DFT results

At the DFT-r2SCAN level, CaMgMo6S8 (P1) shows a G of 34 GPa and a Young modulus of 89 GPa.
At the r2SCAN+rVV10 level, Zn2MgCl6 (C2/c, #15) shows a bulk modulus B0 of 27 GPa.